Formula & Case & Theory & Remark & Result \\
\hline
the reaction RhCl(PF3)2* + BH2* → Rh(PF3)2* + BH2Cl* on Rh(211) & - & harmonic transition-state theory on optB88-vdW//rev-vdW-DF2 & the same calculation in rev-vdW-DF2 missed its lab check on barriers; a bond is so stretched that an adsorbate may be little more than its pieces; the barrier may be far too high, as the path may not begin at the reactant's lowest pose; the path may not begin at the reactant's pose; only an estimate, as no saddle converged; further bonds break past the saddle & log10 of the forward rate coefficient in s⁻¹ per surface site at 200 °C, for unit coverages of the reactants 4.4; log10 of the forward rate coefficient in s⁻¹ per surface site at 300 °C, for unit coverages of the reactants 5.7; log10 of the forward rate coefficient in s⁻¹ per surface site at 400 °C, for unit coverages of the reactants 6.7 \\
reaction star-C4* → CCC* + C* on Si-terminated IrSi(011) (axes b < a < c) & star-C4: three bare carbon atoms around a fourth & harmonic transition-state theory on r2SCAN+rVV10//rev-vdW-DF2 & the same calculation in rev-vdW-DF2 missed its lab check on barriers & 200 °C forward rate constant, log10(k/s⁻¹) -1.5; 300 °C forward rate constant, log10(k/s⁻¹) 1.2; 400 °C forward rate constant, log10(k/s⁻¹) 3.1; log10(k_rev/s⁻¹) at 300 °C, per site at unit coverages 3.0 \\
decomposition of adsorbed SiF₃CH₃ to adsorbed SiF₂CH₃ and adsorbed F on the silicon-terminated (101̄1) face of hexagonal MoSi₂ & - & harmonic transition-state theory on RPBE//rev-vdW-DF2 & - & 200 °C forward rate constant, log10(k/s⁻¹) -3.6; 300 °C forward rate constant, log10(k/s⁻¹) -0.9; 400 °C forward rate constant, log10(k/s⁻¹) 0.9; log10(k_rev/s⁻¹) at 300 °C, per site at unit coverages 1.8; log10 of the reaction probability per gas-surface collision at 300 °C -17.5 \\
dissociation of adsorbed W(OH)F₄ into adsorbed WOF₄ and H on W(110) & - & harmonic transition-state theory on optB88-vdW//rev-vdW-DF2 & the same calculation in rev-vdW-DF2 missed its lab check on barriers & 200 °C forward rate constant, log10(k/s⁻¹) 6.6; 300 °C forward rate constant, log10(k/s⁻¹) 7.6; 400 °C forward rate constant, log10(k/s⁻¹) 8.4; log10(k_rev/s⁻¹) at 300 °C, per site at unit coverages 0.2 \\